{"compound": "Sr₂OTe", "space_group": "Cmcm, No. 63", "system": "(110) facet, film thickness 4.1 Å", "method": "DFT-HSE06", "ionization energy [eV]": 4.4}
{"compound": "SrAuCuGe₂", "space_group": "I4̄m2, No. 119", "method": "DFT-r2SCAN", "lattice constant a [Å]": 4.376, "lattice constant c [Å]": 10.43}
{"compound": "Ru5PtAg4Cu4", "space_group": "P-1", "method": "DFT-HSE06", "volume [Å³/atom]": 14}
{"compound": "2H-SnS2", "space_group": "P-3m1", "system": "Ta substituting for Sn, 1 in 9", "method": "optB88-vdW", "remark": "doubtful", "net spin moment of the cell [μB]": 0.407, "largest spin moment on one atom [μB]": 0.148}
{"compound": "MgY2In9", "space_group": "P4/mmm", "system": "neutral Y-on-In antisite (site 1 of 4), 24-atom cell", "method": "DFT-r2SCAN", "density of states within about 0.4 eV of the Fermi level [states/eV per atom]": 0.462}
{"compound": "TiV₃C₂Ge₂", "space_group": "P3m1, No. 156", "system": "As_{Ge} center (6-fold site), 1-in-8 replacement", "method": "DFT-HSE06", "density of states within about 0.4 eV of the Fermi level [states/eV per atom]": 0.355}
{"compound": "ordered AgCl₀.₅Br₀.₅", "space_group": "I4̄2d, No. 122", "system": "(110) facet, film thickness 6.4 Å", "method": "HSEsol", "calculated smallest direct gap [eV]": 3.127}
{"compound": "Li₂UMo₂O₁₀", "space_group": "P1̄, No. 2", "system": "F_{O} center (site 4 of 5), x_F = 10%", "method": "vdW-DF2", "net spin moment of the cell [μB]": 1, "largest spin moment on one atom [μB]": 0.458}
{"compound": "ordered Si₀.₅Ge₀.₅", "space_group": "C2/m, No. 12", "system": "(001) facet, H-capped slab of thickness 20.1 Å", "method": "DFT-r2SCAN", "remark": "doubtful: the cell's symmetry or starting geometry may have kept it from a lower structure", "electron affinity [eV]": 3.7}
{"compound": "Cu₂HfSSe₂", "space_group": "P1̄, No. 2", "system": "neutral S_{Se} center (6-fold site), 24-atom simulation cell", "method": "DFT-r2SCAN", "calculated widest gap near the Fermi level [eV]": 0.774, "calculated gap between filled and empty levels [eV]": 0.774}
{"compound": "Mg₂CdZnTe₄", "space_group": "R3m, No. 160", "system": "(112̄0) facet, film thickness 9.0 Å", "method": "optB88-vdW", "electron affinity [eV]": 3.5}
{"compound": "SrRh₂Zn", "space_group": "R3̄m, No. 166", "method": "DFT-PBEsol", "density of states within about 0.2 eV of the Fermi level [states/eV per atom]": 0.759, "mean Fermi velocity [10⁵ m/s]": 2.239, "shear modulus (Hill average) [GPa]": 32.32, "Young's modulus (Hill average) [GPa]": 85.56, "elastic constant C11 [GPa]": 217.3, "elastic constant C12 [GPa]": 88.34}
{"compound": "TiW₂Mo₄Al", "space_group": "R3̄m, No. 166", "system": "neutral W_{Ti} center, 32-atom simulation cell", "method": "HISS", "density of states within about 0.4 eV of the Fermi level [states/eV per atom]": 0.573}
{"compound": "NbPdSi", "space_group": "Pnma", "system": "(010) surface, 3.7 Å film", "method": "DFT-r2SCAN", "mean distance to the nearest neighbour [Å]": 2.505, "distance between the film's outermost nuclei [Å]": 2.706, "shortest distance between two atoms [Å]": 2.437}
{"compound": "InSbSnS", "space_group": "R3m, No. 160", "system": "Mg_{In} center, 1-in-8 replacement", "method": "r²SCAN+SOC", "remark": "doubtful: it includes the strain energy of another functional's geometry", "substitution energy [eV]": -0.4}
{"compound": "Sr₄Ni₃PdSe₈", "space_group": "C2/m, No. 12", "method": "DFT-PBEsol", "density of states within about 0.4 eV of the Fermi level [states/eV per atom]": 0.433, "energy of mixing from SrPdSe2 and SrNiSe2 in the Cmcm structure [meV/atom]": 2.739}
{"compound": "Sc₆As₃PS₂", "space_group": "C2/m, No. 12", "system": "neutral Scᵢ center, 36-atom simulation cell", "method": "DFT-PBEsol", "density of states within about 0.4 eV of the Fermi level [states/eV per atom]": 0.412}
{"compound": "CdSnBi₂", "space_group": "I4̄2d, No. 122", "system": "(110) facet, film thickness 9.5 Å", "method": "DFT-r2SCAN", "calculated smallest direct gap [eV]": 0.452}
{"compound": "La₅Cu₄Zn", "space_group": "P4/mmm, No. 123", "system": "(101) facet, film thickness 14.1 Å", "method": "vdW-DF", "remark": "doubtful: it includes the strain energy of another functional's geometry", "surface energy [J/m2]": 1.3}
{"compound": "La₄InTe₃", "space_group": "I4/mmm, No. 139", "system": "(100) facet, film thickness 9.6 Å", "method": "HSE12", "density of states within about 0.2 eV of the Fermi level [states/eV per atom]": 0.330}
{"compound": "InGa₄P₃As₂", "space_group": "Imm2, No. 44", "method": "DFT (LDA)", "remark": "doubtful: it includes the strain energy of another functional's geometry", "formation energy [eV/atom]": -0.3}
{"compound": "K₂PbZrSe₄", "space_group": "P2/m, No. 10", "system": "neutral K_{Zr} center, relative to the pure elements, supercell of 32 atoms", "method": "DFT-HSE06", "remark": "doubtful: it includes the strain energy of another functional's geometry", "formation energy [eV]": 4.2}
{"compound": "AuInTe₂", "space_group": "Pccm, No. 49", "system": "two-dimensional (2D) nanosheet, 2-layer", "method": "HSE06+D3", "calculated smallest direct gap [eV]": 2.310}
{"compound": "Bi₂S₂Te", "space_group": "R3̄m, No. 166", "system": "two-dimensional (2D) nanosheet, 1-layer", "method": "PBEsol+D3(BJ)", "ionization energy [eV]": 6.2}